compound; case; functional; remark; ΔBE(Ga 2p) relative to the Ga mean in the defect-free film [eV]
non-crystalline InGaZnO4 formed by cooling at 270 kelvin per picosecond; "Ga atom (with a share of the trapped electrons; neighbours O at 1.89, 1.92, 2.09 and 2.28 Å; nearest metal In at 3.01 Å; 1.72 Å from the defect) at an O vacancy (charge 0; the missing O was bonded to 2 In and 1 Ga; nearest metals Ga at 1.7 Å, In at 2.0 Å, In at 2.5 Å, Zn at 2.9 Å and In at 3.0 Å)"; LAK ΔSCF on r2SCAN geometries; "not checked against measurements; a learned potential made the glass"; -0.19
amorphous In-Ga-Zn oxide (In:Ga:Zn = 3:1:1); "Ga atom (with a share of the trapped electrons; neighbours O at 1.87, 1.87 and 1.92 Å; nearest metal Zn at 2.33 Å; 3.32 Å from the defect) at interstitial H (charge -1; as a hydroxyl; nearest metals In at 2.6 Å, In at 2.6 Å, In at 3.2 Å, Ga at 3.3 Å and Zn at 3.7 Å)"; HSE06 ΔSCF on r2SCAN geometries; "not checked against measurements; a learned potential made the glass; metals trap two of the electrons, and in HSE06 such forms are almost never as stable as charge +1; without the cell's charged background, about 0.2 eV higher per unit of positive charge"; -0.85
amorphous Ga-Zn oxide (Ga:Zn = 5:1); "Ga atom (with a share of the trapped electrons; neighbours O at 1.91, 1.96 and 1.99 Å; nearest metal Ga at 2.80 Å; 1.75 Å from the defect) at an O vacancy (charge 0; the missing O was bonded to 2 Ga and 2 Zn; nearest metals Ga at 1.5 Å, Ga at 1.7 Å, Zn at 2.5 Å, Zn at 2.6 Å and Ga at 3.3 Å)"; r2SCAN ΔSCF; "not checked against measurements; a learned potential made the glass"; 0.04
amorphous Ga2O3; "Ga atom (with a share of the trapped electrons; neighbours O at 1.90, 1.91 and 1.92 Å; nearest metal Ga at 2.41 Å; 1.71 Å from the defect) at an O vacancy holding one H (charge -1; as H on metal; the missing O was bonded to 3 Ga; nearest metals Ga at 1.7 Å, Ga at 1.9 Å, Ga at 2.3 Å, Ga at 3.4 Å and Ga at 3.6 Å)"; r2SCAN ΔSCF; "not checked against measurements; a learned potential made the glass; metals trap two of the electrons, and in HSE06 such forms are almost never as stable as charge +1; without the cell's charged background, about 0.2 eV higher per unit of positive charge"; -0.49